Computed values

When the band of the bend of CH bonded to two C and Ru (mixed with the C-C stretch of CH bonded to two C and Ru; the 3rd highest in wavenumber of 6 such; 2 modes per cell) at the reacting site after the step Si-H* + RuCp2 → Si-Ru(C5H5)* + CpH on Si(100)-(2×1), with one H on each dimer atom (1.2 nm² cell) is calculated with PBEsol (remark: not checked against measurements; the product may have lower forms; rough, from few k-points), the total in-plane IR intensity per cell (both components added) is 12 km/mol.
When gaseous IrI(CO) (name: carbonyliodoiridium) is calculated with r2SCAN-D4//ωB97X-D3(BJ) (remark: a ground state's spin is unsure), the singlet–triplet electronic energy gap (ES − ET) is 0.03 eV.
We ran r2SCAN on an O atom (bonded to 1 Ga and 2 Zn; 2.98 Å from the defect) at an O vacancy holding two H (charge +2; as one H on metal and a hydroxyl; the missing O was bonded to 2 Ga and 1 Zn; nearest metals Ga at 1.8 Å, Ga at 1.9 Å, Zn at 2.3 Å, Zn at 2.7 Å and Zn at 3.6 Å) in amorphous Ga-Zn oxide (Ga:Zn = 1:2) (remark: such values missed their lab check; a learned potential made the glass) and found that its C_Q (e²qQ/h) of ¹⁷O is 4.37 MHz and its quadrupolar asymmetry parameter ηQ is 0.63.
When a germanium dopant on a nitrogen site in β-trisilicon tetranitride (3-fold Si-coordinated N site, mean distance 1.73 Å, total magnetic moment 1 μB for q = +2 and 0 μB for q = +1) is calculated with DD-r2SCAN (remark: one charge is never the lowest (negative U); such values missed their lab check), the vertical PL energy, conduction band electron captured by the defect at q = +2 is 5.21 eV and the vertical optical transition energy for hole ionization at q = +2 is 1.74 eV.
When an In atom (bonded to 5 O; 3.92 Å from the defect) at an O vacancy holding two H (charge 0; as two H on metals; the missing O was bonded to 2 In and 2 Ga; nearest metals Ga at 2.1 Å, In at 2.1 Å, Ga at 2.2 Å, In at 2.5 Å and Ga at 3.3 Å) in amorphous In-Ga oxide (In:Ga = 3:1) is calculated with LAK on r2SCAN geometries (remark: such values missed their lab check, which had only other elements; a learned potential made the glass), the quadrupole coupling constant C_Q of ¹¹⁵In is -296 MHz.
When the Al adatom on fcc Al(210) (in a larger cell of 180 sites, ideal cut) is calculated with RPBE (remark: the same calculation in r2SCAN missed its lab check; this ideal face wouldn't be stable in equilibrium), the migration barrier parallel to [001] is 0.55 eV and the diffusion barrier Em perpendicular to [001] is 0.67 eV.
When a Ga atom (neighbours O at 1.80, 1.83 and 1.84 Å; nearest metal Ga at 2.59 Å; 1.89 Å from the defect) at an O vacancy holding one H (charge 0; as H on metal; the missing O was bonded to 3 Ga; nearest metals Ga at 1.9 Å, Ga at 1.9 Å, Ga at 2.0 Å, Ga at 3.6 Å and Zn at 3.7 Å) in amorphous gallium-zinc oxide (5:1 Ga:Zn) is calculated with HSE06 on r2SCAN geometries (remark: a learned potential made the glass; this form is never the stable one in HSE06), the s-channel spin population in the atom's projector augmented-wave sphere is 0.062 electrons, the p spin population ρp inside the atom's PAW sphere is 0.079 electrons and the nd↑ − nd↓ in the atom's PAW sphere is 0.017 electrons.
When Br2 adsorbed on Ru(0001), with a full layer of H in fcc hollows (coverage 0.99 per nm², reacted: split into 2 × Br (on Ru), 1 Br-Br bond opened) is calculated with vdW-DF2 (remark: not checked against measurements; other products may be lower), the energy change on reactive adsorption of the gas-phase molecule (negative if exothermic) is -1.23 eV.
When the gas-phase dissociative ionization e⁻ + CFBrI → CFBr⁺ + I + 2 e⁻ is calculated with ωB97M-V//ωB97X-D3(BJ) (remark: not checked against measurements), the reaction threshold energy from thermochemistry at 0 K is 11.01 eV.
We ran r2SCAN ΔSCF on r2SCAN+rVV10 geometries on a Zr atom (bonded to 4 I, and to 3 Cu of the surface) of intact adsorbed ZrI4 on bare Cu(111) (coverage 1.14 per nm²) (remark: its lab check passed, but had no case like this; its calibration, in a metal, may not carry over; less sure for a transition metal in a compound) and found that its Zr 3d5/2 XPS peak position on a Fermi-referenced binding-energy scale calibrated with one measured line is 180.24 eV.
When Pt(MeCp)(CH3)3 adsorbed on Pt(111) is calculated with optB88-vdW//rev-vdW-DF2 (remark: the same calculation in rev-vdW-DF2 missed its lab check on binding energies), the harmonic-oscillator adsorption free energy at 10 Pa, 200 °C is -0.05 eV, the harmonic-oscillator adsorption free energy at 10 Pa, 300 °C is 0.25 eV and the harmonic-oscillator adsorption free energy at 10 Pa, 400 °C is 0.54 eV.
We ran transition-state theory on r2SCAN+rVV10 on the reaction PCl3 → PCl2* + Cl* on a-Al₂O₃ slab with 7.2 surface OH per nm² (1.11 nm² supercell, gas pressure 10 Pa) (remark: this method missed its lab check on sticking probabilities; a lower path may exist; includes a surface proton's move; one patch of a glass that a learned potential made; the slab has a lower form; with estimated vibrations) and found that its log10 of the prefactor of the reaction from the adsorbed state in s⁻¹ at 250 °C is 12.0 and its log10 of the surface reaction rate constant relative to the adsorbed state, k in s⁻¹, T = 250 °C is 1.2.